The reaction Mo(CO)6 → Mo(CO)5* + CO at a full inhibitor layer of CF3COOH (bound by CF3COOH + OH* → C2O2F3* + H2O; 3.4 per nm²), less one molecule per cell, on a-SiO₂ with a surface OH coverage of 4.1 per nm² (cell footprint 1.45 nm², gas pressure set to 10 Pa) was studied in transition-state theory on HSE06-D3(BJ)//r2SCAN+rVV10 (remark: not checked against measurements; one patch of a glass that a learned potential made; the slab has a lower form; with estimated vibrations), where its common logarithm of the net per-site reaction rate in s⁻¹ at 150 °C, competition from other reactions ignored equals -11.3, its common logarithm of the net per-site reaction rate in s⁻¹ at 250 °C, competition from other reactions ignored equals -9.2 and its common logarithm of the net per-site reaction rate in s⁻¹ at 350 °C, competition from other reactions ignored equals -7.7.
Within transition-state theory on r2SCAN+rVV10, the reaction Hf(MeCp)2Me(OMe) → Hf(MeCp)2(OMe)* + Me* (Hf(MeCp)2Me(OMe) = methoxo(methyl)bis(methylcyclopentadienyl)hafnium) on a-HfO₂ with a surface OH coverage of 6.7 per nm² (cell footprint 1.19 nm², gas pressure set to 10 Pa) (remark: this method missed its lab check on sticking probabilities; a lower path may exist; one patch of a glass that a learned potential made; other bonds change too; the product can fall back, so it assumes a further step that takes 1 s; with estimated vibrations) is found to have a common logarithm of the net per-site reaction rate in s⁻¹ at 150 °C, competition from other reactions ignored of -8.4, a common logarithm of the net per-site reaction rate in s⁻¹ at 250 °C, competition from other reactions ignored of -8.2, a common logarithm of the net per-site reaction rate in s⁻¹ at 350 °C, competition from other reactions ignored of -9.6 and a common logarithm of the net per-site reaction rate in s⁻¹ at 450 °C, competition from other reactions ignored of -10.6.
Within transition-state theory on optB88-vdW//r2SCAN+rVV10, the reaction SiH(NMe2)3 → Si(NMe2)3* + H* (SiH(NMe2)3 = tris(dimethylamino)silane) on bare Ru(0001) (1.01 nm² cell, gas at 10 Pa) (remark: r2SCAN+rVV10 missed its lab check on sticking probabilities; an upper limit; no saddle was found) is found to have a common logarithm of the net per-site reaction rate in s⁻¹ at 150 °C, competition from other reactions ignored of 4.3, a common logarithm of the net per-site reaction rate in s⁻¹ at 250 °C, competition from other reactions ignored of 4.3, a common logarithm of the net per-site reaction rate in s⁻¹ at 350 °C, competition from other reactions ignored of 4.2 and a common logarithm of the net per-site reaction rate in s⁻¹ at 450 °C, competition from other reactions ignored of 4.2.
The reaction [C5HF6O2]* + RuO4 → [C5HF6O2]O2RuO2* at a full inhibitor layer of hexafluoroacetylacetone (enol) (bound by Hhfac + NH2* → C5HO2F6* + NH3; 1.7 per nm²) on amorphous Si₃N₄ film surface with NH₂ and NH site densities of 4.3 and 4.3 nm⁻², respectively (cell footprint 1.16 nm², gas pressure set to 10 Pa) was studied in transition-state theory on HSE06-D3(BJ)//r2SCAN+rVV10 (remark: not checked against measurements; its edge-sharing tetrahedra may be unusually reactive; its electronic state is in doubt; one patch of a glass that a learned potential made; the product can fall back, so it assumes a further step that takes 1 s; the slab has a lower form; with estimated vibrations), where its common logarithm of the net per-site reaction rate in s⁻¹ at 150 °C, competition from other reactions ignored equals -1.1, its common logarithm of the net per-site reaction rate in s⁻¹ at 250 °C, competition from other reactions ignored equals -0.8 and its common logarithm of the net per-site reaction rate in s⁻¹ at 350 °C, competition from other reactions ignored equals -0.6.
Within transition-state theory on rev-vdW-DF2//r2SCAN+rVV10, the reaction Hf(MeCp)2Me2 → HfC13H15* + H* + H* + CH3* (in which further bonds part too; Hf(MeCp)2Me2 = dimethylbis(methylcyclopentadienyl)hafnium) on bare W(110) (1.13 nm² cell, gas at 10 Pa) (remark: this method missed its lab check on sticking probabilities; a higher saddle may lie on the way; crowded by its periodic images; other bonds change too; the adsorbed molecule has a nearly broken bond; with estimated vibrations) is found to have a common logarithm of the net per-site reaction rate in s⁻¹ at 150 °C, competition from other reactions ignored of 4.1, a common logarithm of the net per-site reaction rate in s⁻¹ at 250 °C, competition from other reactions ignored of 4.1, a common logarithm of the net per-site reaction rate in s⁻¹ at 350 °C, competition from other reactions ignored of 4.0 and a common logarithm of the net per-site reaction rate in s⁻¹ at 450 °C, competition from other reactions ignored of 4.0.
The reaction [CH3S]* + MoCl5 → Cl* + [CH3S]MoCl4 at a full inhibitor layer of methanethiol (bound by MeSH + OH* → CH3S* + H2O; 4.5 per nm²) on a-Al₂O₃ with a surface OH coverage of 7.2 per nm² (cell footprint 1.11 nm², gas pressure set to 10 Pa) was studied in transition-state theory on r2SCAN+rVV10 (remark: not checked against measurements; from a constrained structure, not a true saddle; one patch of a glass that a learned potential made; the adsorbed product is only the whole precursor, with a bridging ligand; the products lie above the transition state; the slab has a lower form; with estimated vibrations), where its common logarithm of the net per-site reaction rate in s⁻¹ at 250 °C, competition from other reactions ignored equals 4.1, its common logarithm of the net per-site reaction rate in s⁻¹ at 400 °C, competition from other reactions ignored equals 4.1 and its common logarithm of the net per-site reaction rate in s⁻¹ at 550 °C, competition from other reactions ignored equals 4.0.